DFT results

compound & system & functional & remark & result \\
\hline
thermally activated atomic layer deposition of TiSi$_{2}$ on (111)-oriented, silicon-terminated C54-TiSi$_{2}$ via consecutive Ti(CH$_{3}$)Cl$_{3}$, Si$_{2}$Cl$_{6}$ and H$_{2}$ exposures & doses: 10 Pa for 2 s then 100 Pa for 10 s then 100 Pa for 10 s, with 5 s purges & a mean-field microkinetic model on r2SCAN+rVV10//rev-vdW-DF2 (worse than guessing on published processes) & this model missed its lab check; the model has no sink for the precursor's carbon, so any that stays limits growth; saturation is unsure, as dense layers rebuild the surface; no growth of TiSi2, with solid C favoured; that may be false, as this functional puts deposition too far uphill & net Si growth per cycle at 100 °C 0.00 atoms/nm²; net Ti growth per cycle at 100 °C 0.00 atoms/nm² \\
thermal ALD of TaSi$_{2}$ on its own Si-terminated (10$\bar{1}$2) face with Ta(N(CH$_{3}$)$_{2}$)5 in the first half-cycle and SiH$_{2}$Cl$_{2}$ in the second & doses: 10 Pa for 2 s then 100 Pa for 10 s, with 5 s purges & a mean-field microkinetic model on optB88-vdW//rev-vdW-DF2 (worse than guessing on published processes) & this model missed its lab check; the model has no sink for the precursor's carbon, so any that stays limits growth; no growth of TaSi2, with solid Si3N4 favoured; that may be false, as this functional puts deposition too far uphill & net Si growth per cycle at 100 °C 0.00 atoms/nm²; net Ta growth per cycle at 100 °C 0.00 atoms/nm²; net Si growth per cycle at 300 °C 0.00 atoms/nm²; net Ta growth per cycle at 300 °C 0.00 atoms/nm²; net Si growth per cycle at 400 °C 0.00 atoms/nm²; net Ta growth per cycle at 400 °C 0.00 atoms/nm² \\